Simulation summary

Bi3InZr5 [No. 193] was studied in r2SCAN, where its ε2^inter(3 eV) equals 13 and its ε2^inter(5 eV) equals 14.
Within r²SCAN+rVV10, La3MgO [No. 65] is found to have an ε2^inter(0.5 eV) of 68, an ε2^inter(0.75 eV) of 49, an ε2^inter(1 eV) of 37, an ε2^inter(1.25 eV) of 31, an ε2^inter(1.5 eV) of 26 and an ε2^inter(2 eV) of 16.
Within r2SCAN, HfZrZn3 [Cmcm] is found to have an ε2^inter(3 eV) of 9.4 and an ε2^inter(5 eV) of 12.
MgSn9Y2 [No. 123] was studied in r2SCAN, where its ε2^inter(3 eV) equals 12 and its ε2^inter(5 eV) equals 4.4.
Cu3Mg2Pd3 [No. 47] was studied in r2SCAN, where its ε2^inter(0.5 eV) equals 40, its ε2^inter(0.75 eV) equals 53, its ε2^inter(1 eV) equals 33, its ε2^inter(1.25 eV) equals 36, its ε2^inter(1.5 eV) equals 24 and its ε2^inter(2 eV) equals 17.
Y4PTe2S [P2/m] was studied in r²SCAN+rVV10, where its ε2^inter(0.5 eV) equals 33, its ε2^inter(0.75 eV) equals 32, its ε2^inter(1 eV) equals 8.9, its ε2^inter(1.25 eV) equals 4.2, its ε2^inter(1.5 eV) equals 3.9 and its ε2^inter(2 eV) equals 9.7.
Within r2SCAN, InPd5Se [No. 123] is found to have an ε2^inter(0.5 eV) of 38, an ε2^inter(0.75 eV) of 34, an ε2^inter(1 eV) of 43, an ε2^inter(1.25 eV) of 43, an ε2^inter(1.5 eV) of 39 and an ε2^inter(2 eV) of 20.
Within r2SCAN, AgCa2Pt4Sn3 [No. 115] is found to have an ε2^inter(0.5 eV) of 72, an ε2^inter(0.75 eV) of 39, an ε2^inter(1 eV) of 23, an ε2^inter(1.25 eV) of 25, an ε2^inter(1.5 eV) of 21 and an ε2^inter(2 eV) of 12.